Calculated properties

formula  symmetry  case  functional  remark  result
short-circuited metal-ferroelectric-metal capacitor of P4mm PbZr$_{0.5}$Ti$_{0.5}$O$_{3}$(001) with LaO-terminated LaNiO$_{3}$(001) as the metal  -  17 cation monolayers, terminated by (Zr,Ti)O$_{2}$ planes, ordered alloy, strained cubic perovskite LaNiO$_{3}$ fitted to the film, sharp single-domain model  PBEsol on r2SCAN+rVV10 geometries  the same calculation in HSE06 missed its lab check; the electrode is strained by up to 5.1%; sensitive to spin; carriers spilled into the film in r2SCAN+rVV10, so barriers and fields reflect a pinned band edge, not the interface  conduction-band offset from the electrode Fermi level (P away from the interface) 1.59 eV; conduction-band offset from the electrode Fermi level (P toward the interface) -0.10 eV; hole injection barrier at the electrode from which the polarization points away 0.83 eV; hole barrier Φ$_{h}$ at the interface with positive bound polarization charge 2.53 eV
Si(100)-2×1 with each dimer capped by one NH$_{2}$ and one H and all NH$_{2}$ aligned along one side of the row  -  etch step (*Si)2(*SiH)Si(NH2) + HBr(g) → (*Si)(*SiH)SiBr(NH2) + *SiH (HBr breaking the Si-Si back bond), periodic slab with a lateral area of 1.18 nm²  rev-vdW-DF2//r2SCAN+rVV10  not checked against measurements; a proton is already shared or passed in the adsorbed state  binding energy of the reactant to the surface (negative if bound) -1.06 eV
wurtzite AlN  P63mc  Hf on Al's site next to Y on Al's site, charge +1, atom: Y with 5 N at 2.15 to 3.03 Å, part of the defect  r2SCAN ΔSCF  such values missed their lab check, which had only other elements  Y 3d core-level binding energy shift relative to substitutional Y on the Al site in charge state 0 0.58 eV; initial-state contribution to the Y 3d core-level shift relative to substitutional Y on the Al site in charge state 0 0.60 eV; final-state contribution to the Y 3d core-level shift relative to Y on the Al site in charge state 0 -0.02 eV
interstitial Cu near the a-HfO$_{2}$/a-In$_{3}$GaZn$_{2}$O$_{8}$ interface  -  0.5 Å into the amorphous In3GaZn2O8 from interface 2, bonded to 4 O + 1 Zn at charge +3, bonded to 2 O + 1 Zn at charge +1, Fermi level at the VBM of amorphous In3GaZn2O8, against fcc Cu  hybrid DFT (HSE06)  one site in one model; includes a wider rearrangement of the stack; not converged with the cell's size; a hybrid's energy for a metal is a doubtful reference; not checked against measurements  E$_{f}$ (q = +3) -4.06 eV
amorphous In-Ga-Zn-O (In:Ga:Zn = 1:4:1)  -  O atom (bonded to 2 In and 2 Ga; 3.77 Å from the defect) at interstitial H (charge +1; as a hydroxyl; nearest metals Zn at 2.4 Å, Ga at 2.6 Å, In at 2.7 Å, Ga at 2.9 Å and Ga at 3.3 Å)  HSE06 on r2SCAN geometries  such values missed their lab check; a learned potential made the glass  nuclear quadrupole coupling constant C_Q of ¹⁷O -1.65 MHz
α-quartz SiO$_{2}$(0001) with 9.7 geminal silanols per nm² after 6.3 OH per nm² were exchanged for Cl  -  one impact of a neutral 25 eV Ar atom, incident along the normal, aimed at a point 0.1 Å from the highest Si atom, on a line that passes 1.97 Å from Cl 2.7 Å above the top and 1.32 Å from H 1.7 Å above the top, slab at 0 K, at the moment of the greatest force on the projectile  r2SCAN molecular dynamics  one trajectory, not a mean  instantaneous force on the projectile 27.1 eV/Å; internuclear distance between the projectile and the closest Cl atom 1.81 Å; depth z of the projectile (z = 0 at the topmost host atom, z > 0 below) -0.94 Å
GaP  F-43m  under (111)[-1-12] shear, all other stress components relaxed  DFT (r2SCAN)  on a k-mesh that may miss the band edges  calculated E$_{g}$ at 0% strain in shear 1.85 eV; calculated E$_{g}$ at 1.4% strain in shear 1.78 eV; calculated E$_{g}$ at 3.5% strain in shear 1.66 eV; calculated E$_{g}$ at 7% strain in shear 1.44 eV; calculated E$_{g}$ at 10.5% strain in shear 1.09 eV; calculated E$_{g}$ at 14% strain in shear 0.69 eV
free-standing wz-AlN(0001) (bulk space group P6_3mc, thickness of 7 cation layers)  -  2 × 2, OH⁻ and H⁺ adsorbed on the positive and negative faces respectively, 3 of each per cell, 1 Y for Al per 33 Å² cell in the outermost cation layer on the positive side  r2SCAN+rVV10  not checked against measurements; includes a lasting rearrangement of the host  mean change on doping in the bond vectors of cation layer 7, counted from the polarization's positive face 0.00 Å
diamond (C)  -  Mg on a lattice site adjacent to O on a lattice site (Mg$_{\mathrm{C}}$–O$_{\mathrm{C}}$), ground-state configuration in each charge state  DFT (r2SCAN)  -  trace of the relaxation volume tensor for q = -1, E$_{F}$ at the VBM 12.5 Å³; relaxation volume (charge state -1, electron reservoir at the CBM) 11.7 Å³; lowest (most negative or least positive) strain derivative of the formation energy among defect orientations, (001) biaxial tension, charge state -1, Fermi level at the valence band maximum -707 meV/%; largest (most positive) strain derivative of the formation energy among defect orientations, (001) biaxial tension, charge state -1, Fermi level at the valence band maximum -472 meV/%; strain sensitivity of the defect formation energy under [110] uniaxial tensile stress, signed minimum over orientations (q = -1, Fermi level at VBM) -422 meV/%; maximum strain derivative of the defect formation energy over orientations, uniaxial tension along [110], charge state -1, Fermi level at the VBM -218 meV/%
adsorbate-free Si(001)-(2×1) surface whose three outermost layers are germanium  -  reaction SiH4(g) → SiH3* + H* (dissociative adsorption) at the two atoms of one dimer (bare Ge and bare Ge), 2.36 nm² slab cell  HSE06-D3(BJ)//r2SCAN+rVV10  r2SCAN+rVV10 missed its lab check on barriers  transition-state energy relative to the adsorbed state 0.80 eV; E$_{TS}$ − E(separated reactants) 0.27 eV; reverse barrier 1.85 eV; effective energy barrier (largest climb from any state to any later state on the path) 0.80 eV
Cl loss from SiH$_{3}$Cl* to form SiH$_{3}$* and Cl* on the Si-terminated (111) facet of C54-type TiSi$_{2}$ already bearing 5.9 I adatoms per nm²  -  simulation cell of 1.36 nm² in the surface plane  harmonic transition-state theory on RPBE//rev-vdW-DF2  the surface itself rearranges; the layer has a lower arrangement that the search missed; the path may rise further; only an estimate, as no saddle converged  log10 of the reverse rate constant in s⁻¹ at 300 °C, per site at unit coverages 8.1
H interstitial in amorphous InGaZnO$_{4}$ (cooling rate 270 K/ps)  -  168-atom supercell, sample 7  DD-PBE0 + transition-state theory with r2SCAN prefactors  a learned potential made the glass; the activation energy is too high, to judge by measurements  base-10 logarithm of the defect diffusivity in cm²/s at 100 °C in the +1 charge state -17.6; base-10 logarithm of the defect diffusivity in cm²/s at 200 °C in the +1 charge state -14.0; base-10 logarithm of the defect diffusivity in cm²/s at 300 °C in the +1 charge state -11.7; base-10 logarithm of the defect diffusivity in cm²/s at 400 °C in the +1 charge state -10.1
Mg-substituted polar orthorhombic ZrO$_{2}$ with Mg on 3.12% of cation sites, having compensating vacancies on 1.56% and uncompensated vacancies on 1.56% of its O sites  -  zero external stress, single Zr$_{31}$MgO$_{62}$ SQS cell, concerted ferroelectric switching via tetragonal geometry  HSE06 on r2SCAN+rVV10 geometries  -  calculated electronic band gap (at the transition state) 2.34 eV
0°-aligned GaS bilayer with one layer shifting laterally from AbbA BccB to AbbA CaaC registry  -  biaxial strain ε = -4%, site order: bottom to top, uppercase = anion  r2SCAN+rVV10  not checked against measurements  monolayer C$_{11}$^2D 127.3 N/m; monolayer C$_{12}$^2D 35.8 N/m
Rh  Fm-3m  cleavage through a sheet of Bi on Rh sites in the (111) plane, 4.0 Bi per nm² or 1 per 4 primitive cells of the plane, neutral cell, cut between atomic planes 2.19 Å apart  RPBE on rescaled r2SCAN geometries  the same calculation in r2SCAN missed its lab check  change in relaxed cleavage energy per bismuth atom (energy of segregation from the crystal to the cleaved surface, negative means embrittlement) -2.21 eV; relative change in relaxed work of separation with respect to the pure crystal -37.7 %
HfZrO4  Pc  Y on Hf's site next to a vacancy of O, polar orthorhombic phase, Hf and Zr in alternate (001) planes, charge 0, spin 1/2, on the O site with 2 Hf and 1 Zr at a mean 2.11 Å, about C1 symmetry, nucleus: O with 2 Zr at 2.08 to 2.19 Å, 1 Hf at 2.10 Å and 1 Y at 3.02 Å, 4.75 Å from the atom with the most spin  hybrid DFT (HSE06)  -  a$_{iso}$(¹⁷O) -9.64 MHz; ¹⁷O anisotropic hfi parameter (A∥ − a)/2 -2.94 MHz; ¹⁷O quadrupolar coupling constant C$_{Q}$ -1.28 MHz; quadrupolar asymmetry parameter η$_{Q}$ 0.85; net unpaired spin inside the atomic Voronoi polyhedron 0.039 electrons; atomic s spin population ρ$_{s}$ (PAW sphere) 0.001 electrons